Computed values

[scalar-relativistic r²SCAN] free pair of neutral molybdenum atoms, lowest electronic state identified: ΔE from the lowest to the next-lowest electronic configuration found at R = 0.8 Å = 0.42 eV, ΔE from the lowest to the next-lowest electronic configuration found at R = 0.9 Å = 0.83 eV, ΔE from the lowest to the next-lowest electronic configuration found at R = 1 Å = 0.81 eV, ΔE from the lowest to the next-lowest electronic configuration found at R = 1.1 Å = 0.69 eV, ΔE from the lowest to the next-lowest electronic configuration found at R = 1.2 Å = 0.60 eV, ΔE from the lowest to the next-lowest electronic configuration found at R = 1.3 Å = 0.57 eV
[ωB97M-V//ωB97X-D3(BJ)] gas-phase ion-pair formation e⁻ + TaCl(NMe2) → TaCl⁺ + NMe2⁻ + e⁻ (remark: not checked against measurements; a ground state's spin is unsure; spin-contaminated): 0 K thermochemical threshold energy = 11.33 eV